Computed values

Calculations on (V_O + N) near the interface of GaN(1-100) with overlying SiO2 (0.7 Å deep in a-SiO2, measured from interface 1) with HISS (remark: one site in one model; shallow levels aren't counted; the defect moves or rebonds away from this site; includes a wider rearrangement of the stack) yield an energetically favoured charge state with EF at the top of the GaN valence band of 2 e and a q (EF at GaN CBM) of -1 e.
With PBE0-D3(BJ)//ωB97X-D3(BJ), we obtain for the product complex of the gas-phase protolysis Sc(Me-amd)Cp2 + HCl → ScCp2Cl + HMe-amd (singlet; HMe-amd: N,N'-dimethylacetamidine, Me-amd: N,N'-dimethylacetamidinate) (remark: not checked against measurements) a H − H(separated reactants) at 298 K of -138.5 kJ/mol.
With HSE06 hybrid DFT, we obtain for an In–Mn defect pair (In_Ga–Mn_Ga) in wurtzite gallium nitride in P6_3mc (charge +1, spin 3/2, about C1 symmetry, nucleus: Ga with 4 N at 1.93 to 1.97 Å, 3.21 Å from the atom with the most spin) a ⁶⁹Ga quadrupolar coupling constant CQ of 11.8 MHz, an EFG asymmetry (Vxx − Vyy)/Vzz of 0.34, a spin density integrated over the atom's Voronoi cell of 0.013 electrons, a s-orbital spin population in the atom's PAW sphere of 0.004 electrons, a p-orbital spin population in the atom's PAW sphere of 0.008 electrons and a d-projected spin magnetization within the atom's PAW sphere of 0.002 electrons.
With RPBE//rev-vdW-DF2, we obtain for the reaction NiCp(NO)* → Ni(NO)* + (Cp)* on Ni/Si-terminated NiSi(111) precovered with 7.8 Ni per nm² (surface cell area 1.16 nm²) (remark: it binds differently on the clean surface) a transition-state energy relative to that on the clean surface, both referenced to the gas phase of -1.42 eV.
Calculations on an O atom (bonded to 2 Ga and 2 Zn; 2.82 Å from the defect) at interstitial H (charge -1; as a hydroxyl; nearest metals Ga at 2.4 Å, Zn at 2.5 Å, Zn at 2.5 Å, Ga at 2.6 Å and Ga at 2.7 Å) in amorphous Ga-Zn oxide (Ga:Zn = 5:1) with HSE06 on r2SCAN geometries (remark: such values missed their lab check; a learned potential made the glass; metals trap two of the electrons; includes a lasting rearrangement of the glass; the sign means little, as η is near 1) yield a ¹⁷O NMR quadrupolar coupling parameter C_Q of 3.13 MHz.
Calculations on the O atom (of those within 4 Å) whose 1s level changes most at interstitial H (charge -1) in amorphous In-Ga-Zn oxide (In:Ga:Zn = 3:1:1) with r2SCAN ΔSCF (remark: not checked against measurements; a learned potential made the glass; without the cell's charged background, about 0.2 eV higher per unit of positive charge; some sites aren't minima in HSE06; some sites include a lasting rearrangement of the glass; most sites probably have a lower form) yield an O 1s core-level shift (CLS) averaged over the 5 sites with 4 In as bonded neighbours and referenced to the mean O binding energy in the defect-free film of -0.60 eV, a site-averaged oxygen 1s core-electron binding energy shift (ΔCEBE) for the 3 sites bonded to 1 indium and 2 gallium atoms, relative to the oxygen mean in the defect-free film of 0.01 eV and an O 1s BE shift vs. the defect-free film's O mean (average of the 3 sites with 1 In, 1 Ga, and 1 Zn nearest neighbors) of -0.31 eV.
Calculations on a single N adatom on Rh(111) with transition-state theory on r2SCAN+rVV10 with PBEsol's prefactor (remark: this method missed its lab check on barriers; the slab's magnetism may be an artefact) yield a k_hop per path along the easiest direction (T = 25 °C) of 2.0 s⁻¹, a k_hop per path along the easiest direction (T = 100 °C) of 730 s⁻¹, a k_hop per path along the easiest direction (T = 250 °C) of 600000 s⁻¹ and a k_hop per path along the easiest direction (T = 400 °C) of 2.5e+07 s⁻¹.
Calculations on O on As's site next to Sn on Ga's site in zinc-blende GaAs in F-43m (charge +1, spin 1/2, about C3v symmetry, nucleus: O with 3 Ga at 2.02 to 2.03 Å, part of the defect, 2.97 Å from the atom with the most spin) with r2SCAN on HSE06 geometries (remark: this charge is never the stable one) yield a ¹⁷O quadrupolar coupling constant CQ of 6.24 MHz and a spin density integrated over the atom's Voronoi cell of 0.102 electrons.
With LAK on r2SCAN geometries, we obtain for an O atom (bonded to 3 In; 3.16 Å from the defect) at interstitial H (charge -1; as H on metal; nearest metals In at 1.9 Å, In at 2.8 Å, In at 2.8 Å, In at 3.1 Å and In at 3.5 Å) in amorphous In2O3 (remark: such values missed their lab check; a learned potential made the glass; usually not the lowest form at this charge) a ¹⁷O NMR quadrupolar coupling parameter C_Q of 4.90 MHz.
With optB88-vdW//rev-vdW-DF2, we obtain for the reaction Al(CH3CH(CH2)CH3)2(dmap)* → Al(CH3CH(CH2)CH3)2* + dmap* on Al/Cu-terminated θ-CuAl2(101) (dmap: 1-dimethylamino-2-propoxide) (remark: this method puts whole depositions too far uphill) a surface reaction energy ΔE, each adsorbate in its own cell of 0.10 eV.
With r2SCAN with half a core hole, we obtain for an O atom (neighbours Ga at 1.87 Å (which has 4 O), Zn at 1.91 Å (3 O), Zn at 2.07 Å (4 O), Zn at 2.10 Å (4 O); 2.84 Å from the defect) at an O vacancy (charge +2; the missing O was bonded to 4 Zn; nearest metals Zn at 1.9 Å, Zn at 2.4 Å, Zn at 2.7 Å, Zn at 2.8 Å and Ga at 3.1 Å) in amorphous Ga-Zn oxide (Ga:Zn = 1:5) (1 eV broadening, energy scale calibrated to ZnO's measured peak) (remark: such values missed their lab check; a learned potential made the glass; includes a lasting rearrangement of the glass) an O K-edge XANES onset energy at σ = 0.25 Mb of 531.73 eV, a spectral centroid Ec of the oxygen K-edge absorption in the range 528 to 548 eV of 538.97 eV and a photon energy at the only peak of the oxygen K-edge X-ray absorption spectrum of 537.4 eV.
Calculations on a Zr–H defect pair (Zr_La–H_i) in hexagonal lanthanum oxide (charge -2, atom: O with 5 La at 2.47 to 2.80 Å, 3.4 Å from the defect) with HSE06 ΔSCF on r2SCAN geometries (remark: such values missed their lab check) yield an O 1s BE shift referenced to the same crystallographic site in the pristine host of -0.43 eV and an O 1s core-level shift with respect to the site-averaged pristine bulk value of -0.69 eV.
With RPBE//rev-vdW-DF2, we obtain for CH3O adsorbed on Mo(321) precovered with 3.0 (CH3)3CN per nm² (1.67 nm² cell) (remark: the same calculation in rev-vdW-DF2 missed its lab check on clean surfaces; the layer has a lower arrangement that the search missed; the search may have missed a lower arrangement of the layer; the clean surface's cell may differ in width) a change in adsorption energy relative to the clean surface (positive = weaker binding) of 0.61 eV.
With DFT (PBEsol), we obtain for randomly distributed Zr_Sc substitutional defects in Al3Sc (scandium trialuminide) in Pm-3m (concentration 12% on the scandium sublattice, 2.9 per 100 sites overall) an rms displacement u_rms of atoms from their lattice sites of 0.01 Å and a max. principal strain vs. ideal crystal of equal volume, any cell, ±2 % points of 0.1 %.
With rev-vdW-DF2, we obtain for the band of the Si-O stretch of OH bonded to Si (mixed with the bend of OH bonded to Hf and Si; bend of OH bonded to Si; the higher in wavenumber of 2 such; one mode per cell) at the reacting site after the step Hf-O-H* + SiH3(NiPr2) → Hf-O-SiH3* + HNiPr2 (earlier: HfCl4 binds at O-H and loses Cl as HCl, then H2O replaces the grafted group's Cl with OH, releasing HCl (three times)) on α-cristobalite SiO2(101) with 4.9 single silanols per nm² (1.6 nm² cell) (remark: the product may have lower forms) a ⟨d⟩ of the stretching bonds of 1.629 Å.
Calculations on a Ge–Mg defect pair (Ge_Al–Mg_Al) in 2H-aluminum nitride (charge +1, spin 1/2, about Cs symmetry, nucleus: Al with 4 N at 1.87 to 1.91 Å, 1.91 Å from the atom with the most spin) with DD-PBE0 on HSE06 geometries yield a quadrupole coupling constant CQ(²⁷Al) of 5.65 MHz and a spin density integrated over the atom's Voronoi cell of -0.003 electrons.
Calculations on adsorbed Si* on the (111) facet of Cu (copper) in Fm-3m (unreconstructed stepped (332) surface, 11.7 Å wide terraces, close-packed B steps with triangular microfacets, one Si at the terrace center every 7.6 Å parallel to the step, each bound to 3 terrace Cu) with r2SCAN+rVV10 on rescaled PBEsol geometries (remark: not checked against measurements) yield a relative energy ΔE with respect to the most favorable terrace site of 0.03 eV.
Calculations on a C–Mg defect pair (C_Si–Mg_Si) in 4H-silicon carbide in P6_3mc (at the h site of Si and the k site of Si, spin moment 3 μB in charge state +1 and 2 μB in charge state 0) with r2SCAN meta-GGA (remark: the spin is unsure; such values missed their lab check) yield a photoluminescence linewidth at 0 K for recombination of a conduction-band electron with the defect in charge state +1 of 0.31 eV.
With r2SCAN meta-GGA, we obtain for an In atom (bonded to 6 O; to 5 O without the defect; 2.58 Å from the defect) at interstitial H (charge +1; as a hydroxyl; nearest metals In at 2.6 Å, In at 2.6 Å, In at 2.8 Å, Ga at 2.8 Å and Ga at 3.0 Å) in amorphous In-Ga-O with In:Ga = 2:1 (remark: not checked against measurements; a learned potential made the glass; without the cell's charged background, about 0.2 eV higher per unit of positive charge; with the core hole its sign may differ) an initial-state chemical shift of the In 1s binding energy from its mean in the defect-free film of 0.71 eV and an initial-state chemical shift of the In 1s XPS binding energy from the same atom's defect-free value of 0.21 eV.
Calculations on Si–O bond cleavage in Si(OH)3-OAs(OH)2 (a cluster model of As-doped oxide) by H2F3⁻ in aqueous solution (extra explicit waters: 3, etchant: 1 M, mechanism: associative) with PBE0-D3(BJ)/SMD//B3LYP-D4 (remark: this method missed its lab check) yield a Gibbs free energy of the reactant complex relative to the separated reactants at 25 °C of -2.3 kJ/mol, a Gibbs energy of activation for TS1 measured from the separated reactants (Si-F formation and H transfer, 25 °C) of 51.9 kJ/mol, a free-energy difference at 25 °C (first intermediate, an adduct, minus separated reactants) of 31.3 kJ/mol, a relative Gibbs energy of TS2 (hydrogen transfer, 25 °C, separated reactants as zero) of 35.7 kJ/mol, a Gibbs free energy of the second intermediate (adduct) relative to the separated reactants at 25 °C of 25.6 kJ/mol and a ΔGPC relative to isolated reactants (T = 25 °C) of -7.7 kJ/mol.
With r2SCAN+rVV10, we obtain for polar orthorhombic (Pca21) Hf0.5Zr0.5O2 with Sc on 12.5% of the cation sites and compensating vacancies on 3.12% of the O sites ((111) film, +2% biaxial strain, Hf14Zr14Sc4O62 SQS cell, homogeneous polarization switching with polar and spacer layers interchanged) (remark: the polar phase is strongly distorted) a transition-state cell volume normalized per cation site of 33.97 Å3 and a calculated energy gap (at the transition state) of 4.18 eV.
Calculations on an ordered monolayer of the phosphonic acid C11H25O4P (R-PO(OH)2 → RPO3H* + ½ H2, R = 11-hydroxyundecyl) on bare Ta(110) (4.35 molecules per nm², 1 per cell) with r2SCAN+rVV10 on rev-vdW-DF2 geometries (remark: not checked against measurements) yield a reaction energy per molecule relative to the uncoated surface and gas-phase molecules (negative = favorable) of -4.20 eV and a bare-substrate work function of 5.01 eV.
Calculations on In diffusion along the Ru(0001)/Ti-terminated TiN(111) coincidence interface (lattices matched 16:13 by surface cells, in-plane rotation 13.9°, TiN lattice strained to fit by 0.3% and 0.3%) with DFT (PBEsol) (remark: the same calculation in r2SCAN missed its lab check; an idealized interface) yield an Ea along [2-1-10], with any defect formation energy included of 4.02 eV, an Ea along [01-10], with any defect formation energy included of 4.02 eV, an activation energy difference relative to bulk diffusion, along the easiest direction of -1.03 eV and an activation enthalpy of s·δ·Dgb relative to volume diffusion, lowest-energy direction of -1.86 eV.
With RPBE on rescaled rev-vdW-DF2 geometries, we obtain for subsurface interstitial N under the Sc-terminated ScSi(010) surface (axes c < a < b, 1.7 N atoms/nm², most stable site 2.15 to 4.3 Å deep) (remark: the same calculation in rev-vdW-DF2 missed its lab check on pure metals; run without spin, though it may be magnetic; reference state: run without spin, though it may be magnetic) a ΔE relative to on-surface N of 0.00 eV.